monoclinic Zn2Pd3O8 (C2/m, monoclinic), neutral zinc-on-palladium antisite (site 1 of 2), 26-site supercell, all Δμ = 0 relative to the elemental phases
functional: mBEEF
remark: doubtful: it includes the strain energy of another functional's geometry
E_form: 0.47 eV